HSE06 run on InSbO4 (F-43m) finished: mass density = 2.866 g cm⁻³, average nearest-neighbour interatomic distance = 1.866 Å, a-axis length = 8.865 Å, average distance from the Sb site to its 4 nearest neighbors = 1.839 Å; vs experimental value: InSbO4 (monoclinic): density = 6.89 g/cm³
PBEsol run on orthorhombic Ir6RuFe (Cmmm) (remark: not the ground state) finished: mass density = 19.96 g cm⁻³, average nearest-neighbour interatomic distance = 2.672 Å, a-axis length = 5.368 Å, cell parameter along the b axis = 7.576 Å, lattice constant c = 5.361 Å, average distance from Ru to its 12 nearest neighbors = 2.683 Å